Simulation summary

Q: What does r2SCAN molecular dynamics give for a struck Si lattice atom in Si (#227) (PKA bonded to 4 Si, 144-atom supercell, T = 0 K, recoil about 3° off [110] and 37° from the direction to a bonded neighbor, impact parameter 0.2 Å with the Si atom 3.8 Å ahead, single trajectory at a PKA energy of 14.3 eV)?
A: The kinetic energy of the primary knock-on atom at 38.33 fs is 3.28 eV, the kinetic energy of the primary knock-on atom at 57.59 fs is 1.37 eV and the kinetic energy of the primary knock-on atom at 85.37 fs is 0.17 eV.